DFT results

transition-state theory on rev-vdW-DF2//r2SCAN+rVV10 run on amorphous SiO2 surface bearing 4.1 OH groups per nm², reaction O-H* + Hf(NMe2)4 → O-Hf(NMe2)3* + HNMe2 (Hf(NMe2)4 = tetrakis(dimethylamido)hafnium) at a full inhibitor layer of butyl(dimethylamino)dimethylsilane (bound by SiMe2(nBu)(NMe2) + H* → SiC6H15* + C2H7N; 2.1 per nm²), less one molecule per cell,, 10 Pa gas pressure, 1.45 nm² cell (remark: not checked against measurements; from a constrained structure, not a true saddle; one patch of a glass that a learned potential made; the slab has a lower form; with estimated vibrations) finished: log10 of the net rate per site in s⁻¹ at 150 °C, ignoring competing reactions = 3.9, log10 of the net rate per site in s⁻¹ at 250 °C, ignoring competing reactions = 2.4, log10 of the net rate per site in s⁻¹ at 350 °C, ignoring competing reactions = 1.2